Simulation summary

* CdI2 [R-3m], (11-26) surface plane: r²SCAN+rVV10 specific surface energy 0.26 J m⁻²
* PtThGe3 [I4mm], (100) surface plane: r²SCAN+rVV10 specific surface energy 0.89 J m⁻²
* La2Sb [I4/mmm], (001) surface: r²SCAN+rVV10 specific surface energy 0.80 J m⁻²
* KH4F5 [I-42m], (101) surface: r²SCAN+rVV10 specific surface energy 0.16 J m⁻²